First-principles data

DFT-r2SCAN gives the (100) double perovskite Sr₂MgReO₆ surface (outermost layer O, subsurface O) a vacuum work function of 3.75 eV.
r2SCAN+rVV10 predicts that the (101) Ba3 O1 Sn1 surface (Imma) (outermost layer Ba₂Sn₂, subsurface Ba) has a vacuum work function of 2.99 eV.
DFT-r2SCAN predicts that the (11-20) surface of SrAu6In4 (P-6) (ending in In over In and Au) has a vacuum work function of 4.19 eV.
DFT-r2SCAN predicts that the (001) Mn1 Nb1 P1 surface (Pnma) (outermost layer Nb, subsurface P) has a vacuum work function of 4.06 eV.
DFT-r2SCAN predicts that the (101̄1) Ir2 P2 Sr1 surface (P3₂21) (outermost layer P, subsurface Ir) has a vacuum work function of 4.12 eV.
DFT-r2SCAN gives the (101̄1) TiP-type hafnium phosphide surface (outermost layer Hf, subsurface P) a vacuum work function of 3.41 eV.
DFT-r2SCAN gives the (101) Al1 Fe2 Mn1 surface (I4mm) (outermost layer a half layer of Mn, subsurface Fe) a vacuum work function of 3.83 eV.
DFT-r2SCAN predicts that the (101̄1) Co3 Ga1 Ge2 surface (P6/mmm) (outermost layer a half layer of Co, subsurface Ge) has a vacuum work function of 4.40 eV.